Simulation summary

compound; system; theory; remark; result
amorphous mixed oxide of indium, gallium and zinc in the atomic proportions 3:2:1; "O vacancy with one H 3.1 Å away (charge 0; as H on metal; the missing O was bonded to 2 In and 2 Ga; the metals nearest to the vacant site are Zn at 2.2 Å, In at 2.2 Å, In at 2.3 Å, In at 2.5 Å and Ga at 3.6 Å)"; HSE06 on r²SCAN geometries; "not checked against measurements; a learned potential made the glass; it may ionize in a larger cell; this form is never the stable one in HSE06"; "standard deviation of the full EPR spectrum due to In, Ga and H hyperfine splittings 380.8 mT; rms width of the whole ESR spectrum from In, Ga and H hyperfine coupling with the dominant nucleus omitted 50.6 mT; participation ratio P of the spin distribution (~170-atom cell, whole cell = 1) 0.048"
amorphous oxide of In and Ga in the atomic ratio 2:1; "O vacancy holding one H (charge 0; as H on metal; the missing O was bonded to 2 In and 2 Ga; nearest metals In at 1.8 Å, Ga at 2.1 Å, In at 2.5 Å, Ga at 2.9 Å and In at 3.0 Å)"; HSE06 on r²SCAN geometries; "not checked against measurements; a learned potential made the glass; it may ionize in a larger cell; this form is never the stable one in HSE06"; "standard deviation of the full EPR spectrum due to In, Ga and H hyperfine splittings 360.1 mT; rms width of the whole ESR spectrum from In, Ga and H hyperfine coupling with the dominant nucleus omitted 117.5 mT; participation ratio P of the spin distribution (~180-atom cell, whole cell = 1) 0.044"
amorphous InGaZnO₄ with a low mass density of 4.75 g cm⁻³; "O vacancy holding one H (charge 0; with one electron trapped on metals)"; r²SCAN; "not checked against measurements; a learned potential made the glass; such forms are almost never the stable ones; some sites may ionize in a larger cell; some sites have a separate and much higher structure than the next lower charge's"; "square root of the second central moment of the full In, Ga and H EPR hyperfine pattern (mean over 25 sites) 461.9 mT; minimum standard deviation of the full EPR spectrum due to In, Ga and H hyperfine coupling among 25 sites 13.7 mT; maximum standard deviation of the full EPR spectrum due to In, Ga and H hyperfine coupling among 25 sites 802.8 mT; standard deviation (1σ) across 25 sites of the overall rms ESR linewidth from In, Ga and H hyperfine coupling 270.5 mT"
amorphous oxide of In and Ga in the atomic ratio 3:1; "O vacancy with one H 3.2 Å away (charge 0; as H on metal; the missing O was bonded to 4 In; the metals nearest to the vacant site are In at 1.9 Å, In at 2.0 Å, In at 2.4 Å, In at 3.8 Å and In at 3.8 Å)"; r²SCAN; "not checked against measurements; a learned potential made the glass; it may ionize in a larger cell; this form is never the stable one in HSE06"; "standard deviation of the full EPR spectrum due to In, Ga and H hyperfine splittings 408.7 mT; rms width of the whole ESR spectrum from In, Ga and H hyperfine coupling with the dominant nucleus omitted 64.0 mT; participation ratio P of the spin distribution (~180-atom cell, whole cell = 1) 0.061"
amorphous mixed oxide of indium, gallium and zinc in the atomic proportions 2:1:1; "O vacancy with one H 2.0 Å away (charge 0; as H on metal; the missing O was bonded to 2 In and 2 Zn; the metals nearest to the vacant site are In at 2.1 Å, In at 2.2 Å, Zn at 2.2 Å, Zn at 2.4 Å and Zn at 3.4 Å)"; LAK on r²SCAN geometries; "not checked against measurements; a learned potential made the glass; it may ionize in a larger cell; this form is never the stable one in HSE06"; "standard deviation of the full EPR spectrum due to In, Ga and H hyperfine splittings 224.2 mT; rms width of the whole ESR spectrum from In, Ga and H hyperfine coupling with the dominant nucleus omitted 64.6 mT; participation ratio P of the spin distribution (~170-atom cell, whole cell = 1) 0.082"
amorphous In-Zn oxide (In:Zn = 2:1); "O vacancy with one H 3.6 Å away (charge 0; as H on metal; the missing O was bonded to 3 In; the metals nearest to the vacant site are In at 2.0 Å, In at 2.0 Å, In at 2.7 Å, In at 3.4 Å and In at 3.5 Å)"; r²SCAN; "not checked against measurements; a learned potential made the glass; it may ionize in a larger cell; this form is never the stable one in HSE06"; "standard deviation of the full EPR spectrum due to In, Ga and H hyperfine splittings 260.8 mT; rms width of the whole ESR spectrum from In, Ga and H hyperfine coupling with the dominant nucleus omitted 73.7 mT; participation ratio P of the spin distribution (~170-atom cell, whole cell = 1) 0.055"
amorphous Ga₂O₃; "O vacancy with one H 2.9 Å away (charge 0; as H on metal; the missing O was bonded to 3 Ga; the metals nearest to the vacant site are Ga at 1.4 Å, Ga at 1.8 Å, Ga at 2.6 Å, Ga at 3.4 Å and Ga at 3.5 Å)"; HSE06 on r²SCAN geometries; "not checked against measurements; a learned potential made the glass; this form is never the stable one in HSE06"; "standard deviation of the full EPR spectrum due to In, Ga and H hyperfine splittings 88.7 mT; rms width of the whole ESR spectrum from In, Ga and H hyperfine coupling with the dominant nucleus omitted 14.2 mT; participation ratio P of the spin distribution (~180-atom cell, whole cell = 1) 0.031"
amorphous mixed oxide of indium, gallium and zinc in the atomic proportions 3:1:1; "O vacancy holding one H (charge 0; as H on metal; the missing O was bonded to 2 In and 2 Zn; nearest metals Zn at 1.8 Å, In at 2.1 Å, Zn at 2.5 Å, In at 2.5 Å and Zn at 3.7 Å)"; HSE06 on r²SCAN geometries; "not checked against measurements; a learned potential made the glass; it may ionize in a larger cell; this form is never the stable one in HSE06"; "standard deviation of the full EPR spectrum due to In, Ga and H hyperfine splittings 152.3 mT; rms width of the whole ESR spectrum from In, Ga and H hyperfine coupling with the dominant nucleus omitted 23.1 mT; participation ratio P of the spin distribution (~170-atom cell, whole cell = 1) 0.021"
amorphous mixed oxide of indium, gallium and zinc in the atomic proportions 1:4:1; "O vacancy holding one H (charge 0; as H on metal; the missing O was bonded to 1 In and 2 Ga; nearest metals Ga at 1.7 Å, Ga at 2.1 Å, In at 3.0 Å, Ga at 3.2 Å and Ga at 3.3 Å)"; LAK on r²SCAN geometries; "not checked against measurements; a learned potential made the glass; it may ionize in a larger cell; this form is never the stable one in HSE06"; "standard deviation of the full EPR spectrum due to In, Ga and H hyperfine splittings 787.5 mT; rms width of the whole ESR spectrum from In, Ga and H hyperfine coupling with the dominant nucleus omitted 16.0 mT; participation ratio P of the spin distribution (~170-atom cell, whole cell = 1) 0.026"
amorphous Ga-Zn oxide (Ga:Zn = 2:1); "O vacancy holding one H (charge 0; as H on metal; the missing O was bonded to 2 Ga and 1 Zn; nearest metals Ga at 1.6 Å, Zn at 1.8 Å, Ga at 3.0 Å, Zn at 3.3 Å and Ga at 3.4 Å)"; LAK on r²SCAN geometries; "not checked against measurements; a learned potential made the glass; this form is never the stable one in HSE06"; "standard deviation of the full EPR spectrum due to In, Ga and H hyperfine splittings 66.2 mT; rms width of the whole ESR spectrum from In, Ga and H hyperfine coupling with the dominant nucleus omitted 31.6 mT; participation ratio P of the spin distribution (~170-atom cell, whole cell = 1) 0.045"
amorphous oxide of Ga and Zn in the atomic ratio 5:1; "O vacancy with one H 2.3 Å away (charge 0; as H on metal; the missing O was bonded to 3 Ga; the metals nearest to the vacant site are Ga at 1.8 Å, Ga at 2.0 Å, Ga at 2.2 Å, Ga at 3.1 Å and Zn at 3.4 Å)"; HSE06 on r²SCAN geometries; "not checked against measurements; a learned potential made the glass; this form is never the stable one in HSE06"; "standard deviation of the full EPR spectrum due to In, Ga and H hyperfine splittings 79.2 mT; rms width of the whole ESR spectrum from In, Ga and H hyperfine coupling with the dominant nucleus omitted 3.8 mT; participation ratio P of the spin distribution (~170-atom cell, whole cell = 1) 0.027"
amorphous In-Zn oxide (In:Zn = 5:1); "O vacancy with one H 2.6 Å away (charge 0; as H on metal; the missing O was bonded to 3 In; the metals nearest to the vacant site are In at 2.0 Å, In at 2.1 Å, In at 2.3 Å, Zn at 3.3 Å and Zn at 3.3 Å)"; r²SCAN; "not checked against measurements; a learned potential made the glass; it may ionize in a larger cell; this form is never the stable one in HSE06"; "standard deviation of the full EPR spectrum due to In, Ga and H hyperfine splittings 348.4 mT; rms width of the whole ESR spectrum from In, Ga and H hyperfine coupling with the dominant nucleus omitted 49.5 mT; participation ratio P of the spin distribution (~170-atom cell, whole cell = 1) 0.053"